Simulation summary

With r2SCAN, we obtain for Bi5Ga2O12 [C2/m] a mean atomic volume of 13.5 Å^3/atom.